First-principles data

Formula	Symmetry	Case	Method	Remark	Result
orthorhombic Pd2B(010) on top of hexagonal Ru(10-10), fit 3	-	-	r2SCAN+rVV10	-	work of separation 3.91 J/m²; shortest distance across 2.04 Å; contact potential -0.344 eV
AlAs0.25P0.75/AlAs0.125P0.875 heterojunction grown on GaP(001)	-	-	HSE06 + SOC	-	electron barrier from the first layer into the second -0.0126 eV; hole barrier from the first layer into the second 0.111 eV; calculated first layer's gap 1.98 eV; calculated second layer's gap 2.07 eV
Mo(110)–lithium niobate-type LiTaO3(10−10) interface	-	-	r2SCAN+rVV10	-	spacing 1.55 Å
P4/nmm WO3(001) on P4/nmm SmSF(001)	-	-	r2SCAN+rVV10	-	work of separation 0.592 J/m²; shortest distance across 2.38 Å
yttrium in aluminum at 600 K	-	-	r2SCAN meta-GGA	-	volume added per dissolved atom 18.1 Å³
Al3Sc(111)–olivine-type BeAl2O4(100) interface	-	-	r2SCAN+rVV10 with HSE06 band edges	-	electron barrier 3.46 eV
cubic Li2Se(110) on zircon-type ZrSiO4(100)	-	-	r2SCAN+rVV10 with HSE06 band edges	-	valence offset (film less substrate) 2.72 eV; conduction offset (film less substrate) -0.0965 eV
Ga4SbAs3	#215	face: (1 1 0)	r2SCAN+rVV10	-	surface energy of the lowest termination of (110) 0.73 J/m²
fcc Rh(110) on top of rhombohedral NaInSe2(10-14)	-	-	r2SCAN+rVV10	this method failed a lab check: work of separation	work of separation 2.12 J/m²
cubic MgTe2(100) on cubic PbTe(100)	-	-	r2SCAN+rVV10 with HSE06 band edges	-	valence offset (film less substrate) -0.654 eV; conduction offset (film less substrate) 0.703 eV
rhombohedral PtTe(0001)/cubic Na2Se(111)	-	-	r2SCAN+rVV10 with HSE06 band edges	this method failed a lab check: a barrier's change between two metals on one substrate	electron barrier 2.31 eV; hole barrier 0.642 eV
MAX-phase Ti2AlN(0001)/trigonal CaMg2As2(0001)	-	-	r2SCAN+rVV10 with HSE06 band edges	this method failed a lab check: a barrier's change between two metals on one substrate	electron barrier 0.298 eV; hole barrier 1.54 eV
hexagonal WSe2(0001) on cubic C(111)	-	-	r2SCAN+rVV10 with HSE06 band edges	-	valence offset (film less substrate) 1.39 eV; conduction offset (film less substrate) -2.50 eV
P4/nmm TaMoN(001) on Fm-3m PbTe(100)	-	-	r2SCAN+rVV10	this method failed a lab check: work of separation	work of separation 0.852 J/m²
η′-Cu6Sn5(110) on top of rock-salt KH(100)	-	-	r2SCAN+rVV10	this method failed a lab check: work of separation	work of separation 0.759 J/m²
cubic CoSi(100) on top of β-WP2(010)	-	-	r2SCAN+rVV10	-	work of separation 1.96 J/m²; shortest distance across 2.07 Å; contact potential -0.443 eV
R-3m Ti5Al2C3(0001) on P-62m TaN(10-11)	-	-	r2SCAN+rVV10	-	work of separation 4.20 J/m²; shortest distance across 1.91 Å; contact potential 0.788 eV
AgNi/a-HfO2	-	-	r2SCAN with HSE06 band edges	a learned potential made the glass; doubtful	hole barrier 3.79 eV
monoclinic Al2O3(100) on hexagonal MoSe2(0001)	-	-	r2SCAN+rVV10 with HSE06 band edges	-	valence offset (film less substrate) -2.45 eV; conduction offset (film less substrate) 2.79 eV
bilayer with YOBr on top of BiITe	-	-	r2SCAN+rVV10	-	binding energy 10.3 meV/Å²; spacing 3.67 Å; interface dipole -0.0691 eV
cubic ScAs(100) on top of cubic BaO(100), fit 2	-	-	r2SCAN+rVV10	-	shortest distance across 1.90 Å; interface dipole 2.11 eV
AlGa3N4	#6	(013) facet	r2SCAN+rVV10	-	surface energy 2.3 J/m2
Td-TaIrTe4(001) on top of α-CdP2(100)	-	-	r2SCAN+rVV10	-	shortest distance across 2.86 Å; interface dipole -0.0183 eV
fcc Cu(100) on top of orthorhombic CoAsS(010), fit 3	-	-	r2SCAN+rVV10	this method failed a lab check: work of separation	work of separation 1.86 J/m²